rev-vdW-DF2 gives the CHCN adsorbate on Co(0001) a closest C(ads)–Co(surf) contact of 1.95 Å, a closest N(ads)–Co(surf) contact of 1.94 Å, an intra-adsorbate C–H bond length of 1.10 Å, a d(C–C) in the adsorbate of 1.39 Å and an intra-adsorbate C–N bond length of 1.29 Å. rev-vdW-DF2 predicts that CH3CCHC(CH3)O* on Al/Co-terminated CoAl(110) has a closest C(ads)–Co(surf) contact of 1.89 Å, a closest C(ads)–Al(surf) contact of 2.18 Å, a closest O(ads)–Al(surf) contact of 1.89 Å, a closest O(ads)–Co(surf) contact of 2.02 Å, a longest carbon-carbon bond length in the adsorbate of 1.54 Å and an intra-adsorbate C–O bond length of 1.39 Å. rev-vdW-DF2 predicts that CH3NC(CH3)NCH2* on Co/Si-terminated CoSi(100) has a closest C(ads)–Co(surf) contact of 2.01 Å, a closest N(ads)–Si(surf) contact of 1.79 Å, a closest N(ads)–Co(surf) contact of 1.94 Å, a length of the longest C-N bond within the adsorbed species of 1.47 Å and a d(C–C) in the adsorbate of 1.50 Å.